Calculated properties

Formula & System & Theory & Remark & Result \\
\hline
hydroxylated ($\bar{1}$11) face of monoclinic-phase HfO$_{2}$ with singly coordinated OH at 2.3 nm⁻² and bridging OH at 2.3 nm⁻² & band of the bend of OH bonded to Hf (one mode per cell) at the reacting site before the step O-H* + AlEt3 → O-AlEt2* + C2H6, supercell cross-section 1.3 nm² & rev-vdW-DF2 & such values missed their lab check in r2SCAN+rVV10 & band position (harmonic approximation) 679 cm-1 \\
α-cristobalite SiO2(101) with 4.9 single silanols per nm² & band of the Si-O stretch of O bonded to Hf and Si (one mode per cell) at the reacting site before the step O-Hf(C5H5)(OH)2* + H2O → O-Hf(OH)3* + CpH (earlier: HfCp(NMe2)3 binds at O-H and loses NMe2 as HNMe2, then H2O replaces the grafted group's NMe2 with OH, releasing HNMe2 (twice)), 1.6 nm² cell & PBEsol & not checked against measurements & IR intensity per cell with the field normal to the surface 310 km/mol \\